First-principles data

α-molybdenum trioxide, Au substitutional on Mo
functional: DD-RSH-CAM
d_min(Au–O), q = +1: 1.87 Å
displacement of Au from the lattice site in charge state +1: 0.58 Å
d_min(Au–O), q = 0: 1.92 Å
displacement of Au from the lattice site in charge state 0: 0.49 Å
d_min(Au–O), q = -3: 1.91 Å
displacement of Au from the lattice site in charge state -3: 0.15 Å